The etch step (*N)SiF3 + HF(g) → *NH + SiF4(g) (HF breaking the last Si-N back bond; once the site has reacted with 2 HF) on non-crystalline Si3N4 with areal densities of 4.3 fluorine atoms/nm² and 4.3 NH groups/nm² (reacting Si initially has nearest neighbors F at 1.57, 1.58 and 1.58 Å and N at 1.67 Å and loses its bond to the one at 1.67 Å, 1.16 nm² cell) was studied in rev-vdW-DF2//r2SCAN+rVV10 (remark: r2SCAN+rVV10 missed its lab check on barriers; its edge-sharing tetrahedra may be unusually reactive; one patch of a glass that a learned potential made; one site of one small amorphous model; the surface is metastable, as it has a lower form), where its barrier height ΔE‡ above the adsorbed pre-reaction complex equals 0.89 eV, its energy of the transition state with respect to the infinitely separated reactants equals 0.59 eV and its reverse activation barrier with respect to the adsorbed final state equals 1.30 eV. Within HSE06-D3(BJ)//r2SCAN+rVV10, the reaction Mo(CO)6 → MoC6O6* (in which the surface's Si-O bond parts) on a-SiO2 in the dried state (surface concentration of free OH: 1.4/nm²) with Si sites that are strained and exposed (cell footprint 1.45 nm²) (remark: r2SCAN+rVV10 missed its lab check on barriers; one patch of a glass that a learned potential made; the slab has a lower form) is found to have a barrier height measured from the adsorbed state of 1.54 eV and an energy of the transition state with respect to the separated reactants of 0.77 eV. The reaction BuSH → C4H9S* + H* (by C-H scission; BuSH = butanethiol) on bare platinum(111) (cell footprint 1.07 nm²) was studied in RPBE//r2SCAN+rVV10 (remark: r2SCAN+rVV10 missed its lab check on barriers; its electronic state is in doubt), where its barrier height measured from the adsorbed state equals 1.18 eV and its energy of the transition state with respect to the separated reactants equals 0.85 eV. The reaction SiH2(g) → SiH2* (addition to dangling bonds; the Si atom bridges the two sites) at two neighbouring rebonded atoms at a step's foot (bare Si and bare Si) on otherwise hydrogen-terminated Si(001) 2x1 surface with rebonded SB-type steps (cell cross-section 4.73 nm² parallel to the surface) was studied in r2SCAN+rVV10 (remark: this method missed its lab check on barriers; no saddle was found), where its activation energy from the start of the reaction path equals 0.00 eV. The reaction SiH2Cl2(g) → SiHCl2* + H* (dissociative adsorption) at the two atoms of one dimer (bare Ge and bare Ge) on otherwise H-saturated Ge(001)(2×1) (cell cross-section 2.56 nm² parallel to the surface) was studied in HSE06-D3(BJ)//r2SCAN+rVV10 (remark: r2SCAN+rVV10 missed its lab check on barriers), where its ΔE‡ (from the adsorbed state) equals 0.55 eV, its E_TS − E(separated reactants) equals -0.03 eV, its activation energy for the back reaction equals 1.92 eV and its overall kinetic barrier (largest cumulative energy climb between any state and a later one) equals 0.55 eV. Within RPBE//r2SCAN+rVV10, the reaction C5H7O2* + H2O → Hacac + OH* at a full inhibitor layer of acetylacetone (enol) (bound by Hacac → C5H7O2* + ½ H2; 2.5 per nm²) on bare Ru(0001) (1.57 nm² cell) (remark: r2SCAN+rVV10 missed its lab check on layers' densities and losses; a higher saddle may lie on the way) is found to have a barrier height measured from the adsorbed state of 0.50 eV and an energy of the transition state with respect to the separated reactants of 0.82 eV. Within PBE0-D3(BJ) on r2SCAN+rVV10 geometries, the reaction Zr-O + H2O → Zr-OH + H-O of one molecule with one Zr-O bond in ZrSiO4 with an amorphous structure (for one 2.23 Å bond chosen as representative, with 7 O around the Zr under attack and 4 Zr around the leaving O, at 97°, 109° and 140° to the bond) (remark: barely checked against measurements; a learned potential made the glass; other bonds change too; probably about 0.2 eV too low, to judge by coupled cluster on molecules; the search is unsure in glasses with a metal; includes the molecule's move from another atom, where it may react more easily; the attacked bond doesn't fully break) is found to have a barrier height from the molecule's lowest-energy configuration adjacent to the bond of 1.84 eV. The reaction H2 → H* + H* (dissociative adsorption) on adsorbate-free α-Al2O3(0001) surface (cell cross-section 1.37 nm² parallel to the surface) was studied in rev-vdW-DF2//r2SCAN+rVV10 (remark: r2SCAN+rVV10 missed its lab check on barriers), where its ΔE‡ (from the adsorbed state) equals 0.71 eV, its E_TS − E(separated reactants) equals 0.53 eV and its activation energy for the back reaction equals 0.96 eV.